Computed values

At the PET-OMat, by classical dynamics at 300 K level, triclinic LiMg2CoFeS5 (P1, #1) (temperature: 1200) shows a linear CTE at 300 K (MD, universal potential) of 7.9 ×10⁻⁶ K⁻¹.